Crystal & Symmetry & Method & Result & experiment \\
\hline
InNbO$_6$Pb$_2$ & #38 & HSE06 hybrid DFT & volume per atom 14.6 A^3/atom & - \\
BaBr$_6$O$_2$U & #1 & DFT (PBEsol) & formation energy per atom -1.75 eV per atom & - \\
Sb & Im-3m & r2SCAN+rVV10 & formation energy per atom 0.32 eV per atom & Sb (amorphous, IV, explosive): formation enthalpy = 2.54 kcal/mol (298 K, relative to crystalline Sb III) \\
C$_2$MgO$_5$Ta & #12 & r2SCAN+rVV10 & density 4.33 g cm⁻³; energy relative to competing phases 255 meV/atom; cohesive energy 6.51 eV per atom & - \\
AlB2-type B$_2$V & - & r2SCAN meta-GGA & density 5.18 g cm⁻³; energy relative to competing phases -61 meV/atom; cohesive energy 6.46 eV per atom; DOS at the Fermi level 0.39 per eV per atom & density = 5.07 g/cm³ (hexagonal, theoretical (X-ray) density), cohesive energy = 6.43 eV per atom (hexagonal, atomization energy from thermochemical data at 298 K) \\
Ge$_3$P$_4$Zn$_2$ & #141 & r2SCAN meta-GGA & formation energy per atom -0.22 eV per atom & - \\
PtY & #221 & r2SCAN meta-GGA & net spin moment 0.00 Bohr magnetons per atom & - \\
MgNiH2 & P4/mmm & r2SCAN meta-GGA & formation energy per atom -0.20 eV per atom & - \\